| Formula | Symmetry | System | Theory | Remark | Result |
|---|---|---|---|---|---|
| SnCd₃Te₄ | R-3m | - | DFT-r2SCAN | - | lowest optical-branch frequency at the BZ center (negative for an imaginary mode) 33.71 cm-1 |
| Ge₂Se₃ | R-3 | - | DFT (LDA) | - | lowest optical-branch frequency at the BZ center (negative for an imaginary mode) 42.12 cm-1 |
| NiPt₂Sc | P4/mmm | - | DFT-r2SCAN | - | lowest optical-branch frequency at the BZ center (negative for an imaginary mode) 113.2 cm-1 |
| NbTlOBr₄ | C2 | at 4 GPa | rVV10 | - | lowest optical-branch frequency at the BZ center (negative for an imaginary mode) 37.40 cm-1 |
| GaY | Cmcm | on the lattice of YSi | DFT-PBEsol | - | lowest optical-branch frequency at the BZ center (negative for an imaginary mode) 99.98 cm-1 |
| AgGeP | R3m | on the lattice of AuGeP | BEEF-vdW | - | lowest optical-branch frequency at the BZ center (negative for an imaginary mode) 62.59 cm-1 |
| Al₃Zr₅HfN₃ | Cm | - | DFT-PBEsol | - | lowest optical-branch frequency at the BZ center (negative for an imaginary mode) 110.8 cm-1 |
| ordered Na₃AlAs₁.₅P₀.₅ | Cm | - | DFT-r2SCAN | - | lowest optical-branch frequency at the BZ center (negative for an imaginary mode) 59.35 cm-1; mean high-frequency relative permittivity 6.233; polarization-averaged long-wavelength refractive index 2.497 |
| ScBa₂SbO₆ | Fm-3m | - | DFT-PBEsol | - | lowest optical-branch frequency at the BZ center (negative for an imaginary mode) 102.1 cm-1; lattice thermal conductivity at 300 K, averaged over x, y and z 7.036 W/mK; directionally averaged lattice thermal conductivity at 300 K without isotope scattering 7.067 W/mK |
| VMo3Cu4Al4 | I4mm | at 8 GPa | DFT-PBEsol | - | lowest optical-branch frequency at the BZ center (negative for an imaginary mode) 13.71 cm-1 |
| InZn₂KSe₄ | I222 | - | DFT-HSE06 | - | lowest optical-branch frequency at the BZ center (negative for an imaginary mode) -61.18 cm-1 |
| WNb₃O₈ | Pm-3m | - | DFT-PBEsol | - | lowest optical-branch frequency at the BZ center (negative for an imaginary mode) -161.3 cm-1 |
| Mg3Nb2 | R-3m | - | DFT-PBEsol | - | lowest optical-branch frequency at the BZ center (negative for an imaginary mode) -74.44 cm-1 |
| Sr3As2 | P-3m1 | - | PET-MAD-S 1.6 (machine-learned potential) | doubtful: it relaxed to a cell whose proportions differ from the given one's by over 8% | lowest optical-branch frequency at the BZ center (negative for an imaginary mode) 84.62 cm-1 |
| SnCaAg₂Se₄ | I-42m | - | SevenNet-l3i5 (machine-learned potential) | - | lowest optical-branch frequency at the BZ center (negative for an imaginary mode) 25.13 cm-1 |
| VNbMgO₂F₈ | Cm | +3.6% uniaxial strain along [100] | r²SCAN+D3(BJ) | - | lowest optical-branch frequency at the BZ center (negative for an imaginary mode) 45.41 cm-1 |